compound	symmetry	functional	result
AcSI	R-3m, rhombohedral	hybrid DFT (HSE06)	calculated energy band gap of an isolated layer 4.13 eV
Li2ZrI6	R-3, rhombohedral	hybrid DFT (HSE06)	calculated energy band gap of an isolated layer 2.70 eV
Sr6RhPd	C2/m, monoclinic	r2SCAN+rVV10	calculated energy band gap of an isolated layer 0.00 eV
In3TeBr7	Cm	hybrid DFT (HSE06)	calculated energy band gap of an isolated layer 2.81 eV
ordered PtSe1.5S0.5	P-3m1, trigonal	hybrid DFT (HSE06)	calculated energy band gap of an isolated layer 2.04 eV
Ga2ZrF6	C2/m, monoclinic	r2SCAN+rVV10	calculated energy band gap of an isolated layer 4.38 eV
NiPd3Se8	C2/m, monoclinic	r2SCAN+rVV10	calculated energy band gap of an isolated layer 0.59 eV; calculated lowest single-layer direct bandgap 1.04 eV
CdCl2	R-3m	hybrid DFT (HSE06)	calculated energy band gap of an isolated layer 5.45 eV
SbSe2	R-3m, rhombohedral	r2SCAN+rVV10	calculated energy band gap of an isolated layer 0.00 eV
PdTeO3	C2/m, monoclinic	r2SCAN+rVV10	calculated energy band gap of an isolated layer 0.09 eV; calculated monolayer bandgap with SOC 0.12 eV
K2Ti(OH)6	R-3	hybrid DFT (HSE06)	calculated energy band gap of an isolated layer 5.59 eV
Ba3RhZn	Pmmn, orthorhombic	r2SCAN+rVV10	calculated energy band gap of an isolated layer 0.00 eV